DFT results

Q: What does r2SCAN+rVV10 give for Fe on Cd's site in zinc-blende CdTe (F-43m)?
A: The distance between Fe and its nearest neighbor Te in the +1 charge state is 2.62 Å, the Δr(Fe) from the lattice site, q = +1 is 0.04 Å, the distance between Fe and its nearest neighbor Te in the 0 charge state is 2.67 Å and the Δr(Fe) from the lattice site, q = 0 is 0.05 Å.